Computed values

Within PBEsol (partly with r2SCAN force constants) + T-matrix and Boltzmann transport, interstitial tantalum in gallium nitride (q = +3, without phonon-carrier scattering, orientational average) (remark: the same calculation in r2SCAN missed its lab check on dopants that give free carriers; the defect's scattering is probably a little low; rough, as it's largely extrapolated to long waves; rough, as a distortion around the defect is nearly unstable) is found to have a phonon thermal conductivity at 300 K and a defect density of 1 × 10²¹ cm⁻³ of 9.30 W m⁻¹ K⁻¹.

Within r2SCAN+rVV10//rev-vdW-DF2, HCOO adsorbed on Mo(110) precovered with 1.7 C6H6 per nm² (1.75 nm² cell) (remark: the same calculation in rev-vdW-DF2 missed its lab check on clean surfaces; the clean surface's cell may differ in width) is found to have a ΔE_ads relative to the clean surface (positive = weaker adsorption) of -0.05 eV.

Within DFT-r2SCAN, platinum hopping between interstitial positions in rutile tin dioxide (path: the lowest for long-range travel along one line, charge +2) (remark: not checked against measurements) is found to have a diffusion energy barrier of 1.10 eV, a ΔVm (> 0 if the migration barrier rises under compression) of -0.3 Å^3, a strain derivative of the migration barrier for biaxial strain in the (001) plane (tensile positive) of -21 meV/% and a slope of the hopping barrier versus tensile strain for uniaxial loading along [100] of -4 meV/%.

an N vacancy near the interface of Si3N4 on the polar faces of Al0.25Ga0.75N (5.0 Å into the amorphous Si3N4 from interface 1, the metal face, (0001), of Al0.25Ga0.75N against Si3N4, at a site bonded to 3 Si) was studied in TASK (remark: one site in one model; includes a wider rearrangement of the stack; the same calculation in HSE06 missed its lab check), where its +1/0 trap level above the Al0.25Ga0.75N valence band edge equals 2.25 eV and its 0/-1 trap level above the Al0.25Ga0.75N valence band edge equals 3.17 eV.

The etch step *GeF3 + HF(g) → *GeF3-F + H (on 1 O) (HF splitting its H-F bond; once the site has reacted with 3 HF) on bare rutile GeO2(110) (1.07 nm² cell) was studied in r2SCAN+rVV10 (remark: sensitive to the slab's thickness), where its ZPE(adsorbed reactant state) − ZPE(separated reactants) equals 0.08 eV and its vibrational zero-point correction to the product energy with respect to the infinitely separated reactants equals 0.13 eV.

the surface reaction CH3CH2I_ads → CH3CHI_ads + H_ads on Ru(0001) with 4.9 × 10¹⁴ cm⁻² of preadsorbed C2H5 (simulation cell of 1.02 nm² in the surface plane) was studied in r2SCAN+rVV10//rev-vdW-DF2 (remark: the same calculation in rev-vdW-DF2 missed its lab check on clean surfaces' barriers; the layer has a lower arrangement that the search missed; the barrier may be too high, as the path starts above the reactants' lowest state; the layer rearranges into a higher form than its reference, and a lower one may exist; the search may have missed a lower arrangement of the layer; a reactant or product has no intact minimum), where its ETS − EIS, with the adsorbed reactant as initial state equals 1.47 eV and its ETS relative to the gas-phase reactant equals 0.44 eV.

H_O (one H on an O site) in amorphous In-Sn-Zn oxide with In:Sn:Zn = 1:1:1 (n-type limit (EF at the CBM), references ½O2 and ½H2) was studied in DD-PBE0 (remark: a learned potential made the glass; not checked against measurements; some of its traps are shallow in r2SCAN, and may ionise in a larger cell; at some sites another trap is over 1 eV lower), where its SD of E_form over sites (charge state -1) equals 0.86 eV.

Within one-shot HSE06 on r2SCAN+rVV10 orbitals and geometries, a t-HfO2 (110) slab in vacuum (P42/nmc, 6 cation layers) (top and bottom surfaces each with 1 NH3 added per 26 Å², Miller indices of the 3.6 × 3.6 × 5.2 Å cell) (remark: this method missed its lab check; it may have no barrier to the lower form; sensitive to the arrangement of H; only metastable; the k-mesh can miss a band edge) is found to have an IP (bulk VBM, average of both sides) of 7.46 eV.

Within r2SCAN with semicore states, an O atom (bonded to 1 In and 2 Ga at 1.85 to 2.10 Å) in amorphous In-Ga-Zn oxide (In:Ga:Zn = 1:4:1) (defect-free, quenched sample 5) (remark: such values missed their lab check; a learned potential made the glass) is found to have a ¹⁷O C_Q of 5.85 MHz.

a regular Hf-O bond near the interface of HfO2 on Si(001) (1.7 Å into the amorphous HfO2 from interface 1, the upper (001) face of Si against HfO2, total charge 0, reaction: Hf-O + NH3 → Hf-NH2 + H-O) was studied in HSE06 + transition-state theory with a kT/h prefactor (remark: one path at one site in one model; the bonds that change differ from those named; not checked against measurements), where its log10(k_forward [s⁻¹]), ZPE included, at 125 °C equals -5.5, its log10(k_forward [s⁻¹]), ZPE included, at 400 °C equals 2.3, its common logarithm of the zero-point-corrected back-reaction rate in s⁻¹ at 125 °C equals 7.9 and its common logarithm of the zero-point-corrected back-reaction rate in s⁻¹ at 400 °C equals 10.2.

Within LAK on r2SCAN geometries, an O atom (bonded to 3 Ga; 2.50 Å from the defect) at interstitial H (charge -1; as H on metal; nearest metals Ga at 1.6 Å, Ga at 2.5 Å, Ga at 3.0 Å, Ga at 3.2 Å and Ga at 3.3 Å) in amorphous Ga2O3 (a-Ga2O3) (remark: such values missed their lab check; a learned potential made the glass; usually not the lowest form at this charge; includes a lasting rearrangement of the glass) is found to have a ¹⁷O C_Q of 6.09 MHz.

Within RPBE, B_i migration along the (101) twin boundary of C54-phase TiSi2 (a shortest, c longest) (remark: not checked against measurements) is found to have an E_seg relative to the same defect in bulk TiSi2 (negative = bound) of 0.18 eV.

Within r2SCAN with semicore states, an O atom (bonded to 1 In and 3 Zn at 1.96 to 2.10 Å) in amorphous indium-zinc oxide (1:3 In:Zn) (non-defective cell, melt-quench realization 5) (remark: such values missed their lab check; a learned potential made the glass) is found to have a ¹⁷O C_Q of 3.15 MHz.

Within LAK on r2SCAN geometries, an O atom (bonded to 1 In and 2 Ga at 1.83 to 2.24 Å) in amorphous multicomponent oxide with In, Ga and Zn cations in a mole ratio of 1:2:1 (non-defective cell, melt-quench realization 8) (remark: such values missed their lab check; a learned potential made the glass) is found to have a ¹⁷O C_Q of 5.00 MHz.

Within BEEF-vdW on rescaled rev-vdW-DF2 geometries, inward migration of nitrogen at the Al/Ru-terminated (110) surface of RuAl (N overlayer of areal density 5.3 nm⁻² (4 atoms per cell), most weakly held atom penetrating from its optimal site no more than 2.15 Å beneath the surface to its optimal site 2.15 to 4.3 Å beneath it, remainder left adsorbed) (remark: not checked against measurements; not the effective barrier, as the route passes a lower minimum that would trap the atom) is found to have a transition-state energy relative to the initial state, excluding zero-point energy of 1.89 eV.

Scandium replacing silicon in 4H-silicon carbide (space group P63mc, hexagonal) (4H polytype, charge 0, spin 1/2, on the quasi-cubic site of Si, about Cs symmetry, nucleus: C with 3 Si at 1.83 to 1.84 Å and 1 Sc at 2.11 Å, 3.57 Å from the atom with the most spin, mean of 2 alike) was studied in DFT-HSE06, where its smallest-magnitude principal component of the carbon-13 HFC tensor equals -1.33 MHz, its ¹³C hyperfine tensor eigenvalue with the second-largest absolute value equals -1.69 MHz, its largest-magnitude principal component of the carbon-13 HFC tensor equals 10.2 MHz and its part of the ¹³C hyperfine constant a_iso due to core-electron spin polarization equals -4.21 MHz.

Magnesium replacing zirconium paired with fluorine replacing oxygen in monoclinic zirconia (space group P21/c, monoclinic) (charge 0, spin 1/2, on the O site with 3 Zr at a mean 2.09 Å, about C1 symmetry, nucleus: O with 3 Zr at 2.03 to 2.18 Å, 2.91 Å from the atom with the most spin) was studied in PBEsol on HSE06 geometries (remark: this charge is never the stable one), where its isotropic part of the ¹⁷O hyperfine tensor equals -2.71 MHz, its anisotropic ¹⁷O hyperfine coupling constant b (A∥ = a + 2b) equals -7.59 MHz, its quadrupolar coupling constant χ of oxygen-17 equals -1.03 MHz and its atomic spin population (Voronoi partitioning) equals 0.048 electrons.

A surface O atom (bonded to H and 2 La; accepting an H bond from O; 0.2 Å above the adsorbate-free surface's top heavy atom) beside the adsorbed product of the step O-Ta(NMe2)4* + H2O → O-Ta(NMe2)3(OH)* + HNMe2 (earlier: Ta(NMe2)5 binds at O-H and loses NMe2 as HNMe2) on (0001)-oriented hexagonal La2O3 with a hydroxylated surface carrying 10.0 OH sites per nm² (at a coverage of 0.83/nm²) was studied in r2SCAN ΔSCF on r2SCAN+rVV10 geometries (remark: its lab check passed, but had no case like this; one of several forms of this termination; the surface is metastable, as it has a lower form; the product may have lower forms; a little less sure, as it converged slowly), where its O 1s binding energy (referenced to the vacuum level of the adsorbate-free surface, calibrated to one measured line) equals 534.44 eV.

interstitial H near the interface of SiO2 on the polar faces of 4H-SiC (model 3) (3.1 Å into the amorphous SiO2 from interface 1, the Si face, (0001), of 4H-SiC against SiO2, bonded to 1 O at charge +1, bonded to 1 Si at charge -1, Fermi level at the VBM of 4H-SiC, against H2 molecules) was studied in DFT-r2SCAN (remark: one site in one model; its rebonding leaves an atom further out short of a bond; the defect moves or rebonds away from this site; not checked against measurements), where its ΔEf, charge state 0 equals 1.55 eV.

A C atom (in C2H2; bonded to H and C, and to Ge of the surface) of reacted C2H2 (inserted into a surface Ge-Si bond) on Si0.5Ge0.5(100)(2×1) surface with one hydrogen atom bonded to each end of every dimer (at a coverage of 0.82/nm²) was studied in r2SCAN ΔSCF on r2SCAN+rVV10 geometries (remark: not checked against measurements; one random arrangement of the alloy; other products may be lower; less sure, as electrons probably drifted into a level that the hole pulls down), where its chemical shift ΔEb of the C 1s photoelectron line, referred to C attached to H and a second C in gas-phase C2H2 equals -2.87 eV and its final-state (screening) part of the C 1s shift relative to C bonded to H and C in gaseous C2H2 equals -3.47 eV.

The reaction Al(CH3)2* → AlCH3* + CH3(g) (desorption of a radical) at a surface Sb atom on otherwise unpassivated GaSb(110) surface (1.58 nm² slab cell) was studied in HSE06-D3(BJ)//r2SCAN+rVV10 (remark: not checked against measurements; includes a rearrangement of the surface), where its desorption reaction energy equals 2.92 eV.

the reaction in which HF cleaves the B–O bond of the borosilicate glass model fragment B(OH)2-OSi(OH)3 in an aqueous medium (no explicit water beyond the model, etchant concentration 1 mol·L⁻¹, associative mechanism) was studied in ωB97M-V/SMD//B3LYP-D4 (remark: this method missed its lab check), where its Gibbs free energy barrier at 25 °C (largest rise from the reactants or any preceding minimum) equals 101.9 kJ mol⁻¹, its common logarithm of the transition-state theory (TST) rate per bond per second in 1 molar etchant at 25 °C equals -5.1 and its Eyring log(k2/M⁻¹ s⁻¹) per bond at 25 °C and infinite dilution equals -5.1.

Within RPBE, diffusion of Mg along the Cu(111)–TaN(0001) coincidence boundary, with N-terminated WC-type TaN (4:3 surface unit cells, twist angle 30°, in-plane strain in TaN of -0.6% and -0.6%) (remark: the same calculation in r2SCAN missed its lab check; an idealized interface) is found to have a Mg_Cu–V_Cu pair migration barrier along [-101] of 0.84 eV and a Mg_Cu–V_Cu pair migration barrier along [1-21] of 0.84 eV.

Within DFT (LDA), polar orthorhombic (Pca21) HfO2 with Ca on 3.12% of the cation sites and W on 3.12% of the cation sites (mechanically free, single Hf30CaWO64 SQS, monodomain, long axis as 1, polarization as 3, sign of P taken from the fluorite reference) (remark: not checked against measurements) is found to have a piezo coefficient d33 of -2.5 pm/V, a piezo coefficient d31 of -2.1 pm/V, a piezo coefficient d32 of -1.7 pm/V, a piezo coefficient d15 of -1.7 pm/V, a piezo coefficient d24 of 7.7 pm/V and a substrate-clamped piezoelectric response d33,f along c of -3.78 pm/V.

Within RPBE on r2SCAN geometries, one impact of a neutral 50 eV Xe atom on bare silicon (100) with p(2×2) dimer buckling (impact along the surface normal, target point offset 0.1 Å from the highest Si, initial lateral distances 0.10 Å to top Si and 1.82 Å to subsurface Si (1.4 Å deep), substrate temperature 0 K, at the time of maximum force on the incident particle) (remark: not checked against measurements; one trajectory, not a mean) is found to have a potential energy V (zero for the slab at rest with the projectile far away) of 8.89 eV.

Interstitial iridium in β-silicon nitride (space group P63/m, hexagonal) (charge -2, spin 1/2, about C3h symmetry, nucleus: N with 3 Si at 1.71 to 1.78 Å, 2.98 Å from the atom with the most spin, mean of 6 alike) was studied in DFT-HSE06 (remark: this charge is never the stable one), where its ¹⁴N isotropic hyperfine coupling constant equals 6.45 MHz, its nitrogen-14 anisotropic hyperfine parameter (A∥ − a)/2 equals 1.74 MHz, its e²Qq/h (¹⁴N) equals -2.17 MHz, its electric field gradient asymmetry parameter equals 0.04, its atomic spin population (Voronoi partitioning) equals 0.037 electrons and its Ns↑ − Ns↓ in the atom's PAW sphere equals 0.002 electrons.

a 3-atom Nb cluster on monolayer MoTe2 (lowest form found, unreacted with the surface) was studied in DFT-PBEsol (remark: the same calculation in r2SCAN+rVV10 missed its lab check; the program warned about an electronic state), where its binding energy per atom relative to free atoms (positive = bound) equals 4.59 eV.

Within DD-r2SCAN, gallium replacing hafnium paired with carbon replacing oxygen in ordered Hf0.5Zr0.5O2 (space group Pc, monoclinic) (alloy with ordered site occupancies, energetically preferred defect structure taken separately for each charge) (remark: not checked against measurements) is found to have a relaxation volume in charge state +1 with the Fermi level at the valence band maximum of 3.1 Å^3, a defect relaxation volume in charge state +1 at EF = E_CBM of 5.3 Å^3, a strain derivative of the defect formation energy, dE_f/dε, for biaxial tension in the (001) plane, q = +1, EF at the VBM of 35 meV/% and a strain derivative of the defect formation energy under uniaxial tension along [100], charge state +1, Fermi level at the VBM of -23 meV/%.

an O vacancy near the interface of orthorhombic Hf0.5Zr0.5O2(100) on amorphous Al2O3 (5.9 Å into the orthorhombic Hf0.5Zr0.5O2 from interface 1, total charge +1, reaction: H in the O vacancy → the vacancy + H on a nearby anion) was studied in DFT-r2SCAN (remark: one path at one site in one model; the end is hardly a minimum; not checked against measurements), where its reverse reaction barrier equals 0.03 eV and its energy of reaction (final minus initial state) equals 2.90 eV.

Within G0W0@ωB97X-D3(BJ)//ωB97X-D3(BJ), gaseous Hf(OMe)4(py) (name: tetramethoxo(pyridine)hafnium) (remark: not checked against measurements) is found to have a negative of the energy of occupied level 25 relative to vacuum, counted from the highest, degenerate levels grouped of 29.6 eV.

Within r2SCAN+rVV10, a single Si adatom on Zr(0001) (remark: not checked against measurements; the slab's magnetism may be an artefact) is found to have an atomic adsorption energy with respect to the isolated atom (negative means binding) of -5.171 eV.

CCHCHCO_ads on iridium (100) was studied in r2SCAN+rVV10//rev-vdW-DF2 (remark: the same calculation in rev-vdW-DF2 missed its lab check), where its energy of formation from CH4(g), H2O(g) and H2(g) equals 4.23 eV.